h-BN (P63/mmc), Mg on B's site next to O on N's site, at the measured lattice, charge -1, spin 1/2, about Cs symmetry, nucleus: N with 3 B at 1.44 to 1.51 Å and 1 Mg at 2.29 Å, 1.51 Å from the atom with the most spin; DD-PBE0 on HSE06 geometries; ¹⁴N Fermi contact hyperfine constant: 19.1 MHz; dipolar hyperfine coupling T of ¹⁴N (A∥ = A_iso + 2T): 2.06 MHz; net spin within the atom's Voronoi cell: 0.047 electrons
AlN (aluminum nitride), Zn substituting for Al next to O substituting for N, charge +1, spin 1/2, about Cs symmetry, nucleus: N with 4 Al at 1.89 Å, 2.95 Å from the atom with the most spin, mean of 2 alike; PBEsol on HSE06 geometries; ¹⁴N Fermi contact hyperfine constant: 1.16 MHz; dipolar hyperfine coupling T of ¹⁴N (A∥ = A_iso + 2T): 2.29 MHz; CQ(¹⁴N): 0.31 MHz; net spin within the atom's Voronoi cell: 0.044 electrons